| Formula | Space group | Case | Method | Share of the heat-carrying phonons' scattering that is by four-phonon collisions at 300 K by the Boltzmann equation in r2SCAN [%] | Free path beyond which half of the heat is carried at 300 K by the Boltzmann equation in r2SCAN [nm] |
|---|---|---|---|---|---|
| orthorhombic lithium chromium oxide (LiCrO2) | Pnma | temperature: 300, grain: 20 | r2SCAN meta-GGA | 8.2 | 26.2 |